Simulation summary

hexagonal WReS4 (space group P-6m2) | HSE06+D3(BJ) (remark: doubtful: the run may have ended in a false, metastable or unconverged electronic or spin state; without LO-TO splitting) | highest-frequency Γ mode without LO–TO splitting 459 cm⁻¹
orthorhombic VMnIrNi (space group Pmmm), uniaxial strain ε = +2% along [100] | DFT (PBEsol) (remark: doubtful; without LO-TO splitting) | highest-frequency Γ mode without LO–TO splitting 263 cm⁻¹